Computed values

compound  symmetry  method  remark  net magnetic moment μ [μB per atom]  measured
OZnZr3  Cmcm, no. 63  DFT (LDA)  -  0.0  -
BaO5Ti2  Cmce, no. 64  DFT-r2SCAN  -  0.0  -
Fe3Pd4  C2/m, no. 12  DFT-r2SCAN  -  1.5  -
MnNi4  I4/m, no. 87  revTPSS  the magnetic order is undecided  1.2  Ni0.8Mn0.2 (alloy): saturation moment per atom 0.43 μB (96 K, at elevated temperature, not extrapolated to 0 K, magnetization)
AgAlO2  P63/mmc, no. 194  r²SCAN+U+rVV10  -  0.0  -
Cd4HgS5  I-4, no. 82  HSE06+D3  -  0.0  -
MgOTi3  Cmcm, no. 63  DFT-r2SCAN  the magnetic order is undecided  0.0  -
HfZrGe4  Amm2  DFT-r2SCAN  -  0.0  -
HgRuTi4  P4/mmm, no. 123  DFT-r2SCAN  the magnetic order is undecided  0.0  -
spinel CdIn2O4  Fd-3m, no. 227  DFT-r2SCAN  -  0.0  -
Ag7Cd4Ge4PdS16  P1, no. 1  r²SCANh  -  0.0  -
Ni7Zr2  C2/m, no. 12  DFT-r2SCAN  -  0.0  -